Calculated properties

According to WC, aragonite-type lead(II) carbonate (0 1 0) (slab thickness = 5.2 Å) has an E_surf of 0.51 J/m2.
According to DFT-PBEsol, the (100) surface of Sc3CoC4 [Immm] (8.5 Å film) has an E_surf of 2.44 J/m2.
At the DFT (LDA) level, body-centered cubic strontium (0 0 1) (slab thickness = 11.7 Å) (remark: doubtful: it includes the strain energy of another functional's geometry) shows an E_surf of 0.43 J/m2.
In experiments on the (110) surface of GaP (F-43m), the surface energy is 1.9 J/m² (zinc-blende, (110) face). At the MACE-MPA-0 (machine-learned potential) level, the (110) surface of zinc-blende GaP [F-43m] (7.8 Å film) shows an E_surf of 0.72 J/m2.
At the DFT-PBE level, Na2Zn (1 0 1) [I4/mcm, No. 140] (slab thickness = 11.2 Å) shows an E_surf of 0.28 J/m2.
At the DFT-PBE level, CHf2N2Zr (10-10) [P-3m1, No. 164] (slab thickness = 8.4 Å) shows an E_surf of 2.69 J/m2.
According to DFT-PBEsol, Ga3S4Sb (1 0 0) [I4/mmm, No. 139] (slab thickness = 10.8 Å) has an E_surf of 0.27 J/m2.
According to MACE-MPA-0 (machine-learned potential), B2 LaMg (1 1 0) [Pm-3m, No. 221] (slab thickness = 8.4 Å) has an E_surf of 0.68 J/m2.
At the DFT-PBEsol level, Mo2Nb (10-10) [P-3m1, No. 164] (slab thickness = 5.3 Å) (remark: doubtful: the cells may differ in a second way, such as a distortion that only some of them made, so their differences needn't come from the stated change) shows an E_surf of 2.73 J/m2.
At the EAM (force field) level, the (110) surface of CoPt2Cu [Pmmm] (8.6 Å film) shows an E_surf of 2.40 J/m2.
At the DFT-PBEsol level, C2MoW (10-10) [P-3m1, No. 164] (slab thickness = 5.1 Å) (remark: doubtful: it includes the strain energy of another functional's geometry) shows an E_surf of 2.76 J/m2.
According to DFT-r2SCAN, the (001) surface of MoRuNi [C2/m] (6.0 Å film) has an E_surf of 3.10 J/m2.